Task: estimate the PBEsol result for O2 Sr1 Ta1 in C2/m.
Answer: density of states within about 0.4 eV of the Fermi level 0.492 states/eV per atom and highest zone-centre vibration of the computed cell 430.3 cm⁻¹

Task: estimate the HSE06 result for Ir5 W1 in Cmmm.
Answer: calculated band gap 0.00 eV

Task: estimate the r2SCAN+D4 result for RbF2 in I4/mmm (+3% uniaxial strain along [100]).
Answer: density of states within about 0.2 eV of the Fermi level 1.344 states/eV per atom, mean Fermi velocity 1.310 10⁵ m/s, energy relative to the unstrained cell 1.297 meV/atom and uniaxial stress, positive in tension 0.806 GPa

Task: estimate the PBEsol result for Au1 Cu1 Rb2 Se2 in C2/m (uniaxial [100] strain of -1%).
Answer: volume 33.4 Å³ per atom

Q: What does HSE06 give for In3Al2P4Sb in Imm2 (+1.6% uniaxial strain along [100], other dimensions held)?
A: The lowest optical phonon at the zone centre (negative if imaginary) is 48.41 cm⁻¹.

Task: estimate the r2SCAN result for PbRuTeO6 in P312 (+2% biaxial strain in the (0001) plane, other dimensions held).
Answer: largest spin moment on one atom 1.296 μB, energy relative to the unstrained cell 12.17 meV/atom and mean in-plane stress, positive in tension 6.583 GPa

As measured, unstrained MgSiO3 (enstatite, Pbca) has a band gap of 8.8 eV (300 K, normal-incidence specular reflectance).
Task: estimate the HSE06 result for HP-clinoenstatite MgSiO₃ (ε_biax = -2.25% in the (001) plane).
Answer: calculated smallest direct gap 6.867 eV, energy relative to the unstrained cell 7.436 meV/atom and mean in-plane stress, positive in tension -5.554 GPa

Q: What does PET-OMAD-S (machine-learned potential) give for In3 Te1 in R3̄m?
A: The volume is 28.5 Å³ per atom.

Q: What does r2SCAN give for Ge1 Hf1 O4 in I4̄m2?
A: The density is 7.127 g/cm³, the mean distance to the nearest neighbour is 1.921 Å, the lattice constant a is 3.816 Å, the lattice constant c is 10.08 Å and the mean distance from the Ge site to its 6 nearest neighbours is 1.921 Å.

Q: What does PBE0 give for Ge2 N4 Si1 in Imma (ε_biax = -0.75% in the (001) plane)?
A: The calculated smallest direct gap is 4.475 eV.

Q: What does N12 give for As1 La2 Se1 in P4/mmm?
A: The elastic Debye temperature is 268.4 K.

Task: estimate the r2SCAN result for Ru1 Ta2 W1 in Fm3̄m (remark: without LO-TO splitting).
Answer: highest zone-center phonon 214 cm⁻¹

Task: estimate the PET-MAD-S 1.6 (machine-learned potential) result for Li1 Na1 Se3 Zr1 in C2/m (ε_biax = +0.8% in the (001) plane) (remark: without LO-TO splitting).
Answer: highest zone-center phonon 277 cm⁻¹

Task: estimate the HSE06 result for WTe3Se8 in R-3m (at 3 GPa).
Answer: density of states within about 0.4 eV of the Fermi level 0.302 states/eV per atom

Task: estimate the r2SCAN+D3(BJ) result for Ba3Lu4O9 in R32.
Answer: hole mass (harmonic mean over directions) 1.054 m_e

Q: What does PBEsol give for Cd1 Co3 N1 in Pm3̄m?
A: The formation energy is -0.05 eV per atom.

Task: estimate the r2SCAN result for Cu3 Ge1 Sr2 in R3̄m.
Answer: lowest optical phonon at the zone centre (negative if imaginary) 52.31 cm⁻¹

Task: estimate the HSE06 result for TaPd in P4/mmm.
Answer: density of states within about 0.2 eV of the Fermi level 0.568 states/eV per atom, mean Fermi velocity 6.499 10⁵ m/s, shear modulus (Hill average) 77.70 GPa, Young's modulus (Hill average) 208.8 GPa, elastic constant C11 397.5 GPa and elastic constant C12 119.0 GPa

Q: What does PET-MAD-S 1.6 (machine-learned potential) give for Ba1 Li1 Sb1 in P6̄m2?
A: The elastic constant C44 is 16.29 GPa, the Poisson's ratio (Hill average) is 0.211, the longitudinal speed of sound in a polycrystal is 3.583 km/s, the transverse speed of sound in a polycrystal is 2.169 km/s and the elastic Debye temperature is 224.4 K.

Q: What does evGW@r2SCAN give for Ag2 Ba1 S4 Sn1 in I222 (uniaxial [010] strain of -1.2%)?
A: The calculated smallest direct gap is 2.555 eV.

Q: What does BEEF-vdW give for hexagonal Ni₃Sn (uniaxial [11̄00] strain of +2.4%)?
A: The lowest optical phonon at the zone centre (negative if imaginary) is 87.68 cm⁻¹.

Task: estimate the PBEsol result for Au2 La1 Nb1 Ta1 in I4̄m2.
Answer: volume 21.2 Å³ per atom

Q: What does PBEsol give for Ba1 Ca1 Sr2 Te4 in P2/m?
A: The formation energy is -1.71 eV per atom.

Q: What does r2SCAN+D3(BJ)-ATM give for As2O2Te in I4/mmm?
A: The formation energy is -0.35 eV per atom.

Task: estimate the LDA result for TeSe2 in C2/m.
Answer: calculated band gap 0.32 eV

Task: estimate the PET-OMat-S (machine-learned potential) result for face-centered cubic Au (uniaxial [111] strain of +1.5%).
Answer: energy relative to the unstrained cell 0.249 meV/atom and uniaxial stress, positive in tension 0.318 GPa

Task: estimate the PBEsol result for gamma TiAl (remark: without LO-TO splitting).
Answer: highest zone-center phonon 309 cm⁻¹

Task: estimate the PET-OMAD-S (machine-learned potential) result for AlBNP in P3m1 (+1.5% biaxial strain in the (0001) plane).
Answer: energy relative to the unstrained cell 6.166 meV/atom and mean in-plane stress, positive in tension 5.591 GPa

Q: What does r2SCAN give for Cu1 Mg1 P1 in P6₃mc?
A: The volume is 14.8 Å³ per atom.

Q: What does r2SCAN give for Cd1 Ga3 In2 Sr2 Zn2 in C2?
A: The density is 6.150 g/cm³, the mean distance to the nearest neighbour is 2.784 Å, the lattice constant a is 6.354 Å, the lattice constant b is 11.38 Å, the lattice constant c is 6.398 Å and the β of the conventional cell is 90.01 °.

Task: estimate the mBEEF result for I6 In1 La1 Rb2 in R3 (at 1 GPa).
Answer: volume 48.5 Å³ per atom

Q: What does AK13 give for K4 Sb2 Zn1 in R3̄m?
A: The electron effective mass is 3.68 electron masses.